Simulation summary

(001)-oriented In6AuPd5 surface in P2/m, monoclinic, 20.9 Å film by r²SCAN -> workfunction 4.54 eV
Ba3Sr2In4 in P-3m1, (10-11) surface, 18.4 Å film by r²SCAN+D3(BJ)-ATM -> workfunction 2.27 eV
(100)-oriented ordered Sc0.2In0.8N surface in I4/m, tetragonal, 7.3 Å film by GGA-PBEsol (remark: doubtful: the cells may differ in a second way, such as a distortion that only some of them made, so their differences needn't come from the stated change) -> workfunction 4.46 eV
(101)-oriented FeNaP surface in P4/nmm, tetragonal, 16.4 Å film by optPBE-vdW -> workfunction 4.19 eV
(110)-oriented GaRhFeZr surface in F-43m, cubic, 6.5 Å film by r²SCAN -> workfunction 4.32 eV
(110)-oriented AgRuTi4 surface in P4/mmm, tetragonal, 6.4 Å film by mBEEF -> workfunction 4.13 eV
Sr2NbO4 in I4/mmm, (100) surface, 8.0 Å film by GGA-PBEsol -> workfunction 1.96 eV
HfZrS2Te2, neutral Te vacancy in a sheet, 36-atom cell by r²SCAN (remark: doubtful) -> workfunction 4.83 eV
SrAg2In5 in Immm, (100) surface, 11.0 Å film by BEEF-vdW -> workfunction 4.07 eV
(100)-oriented Mo4V3 surface in I4/mmm, tetragonal, 6.1 Å film by BEEF-vdW -> workfunction 4.15 eV
(100)-oriented AlTa4Si surface in I422, tetragonal, 12.4 Å film by HSE12s -> workfunction 3.72 eV
Ga2Pt2Ca, (100) surface slab, about 8 Å thick (on the ordered crystal's own axes) by GGA-PBEsol -> workfunction 3.91 eV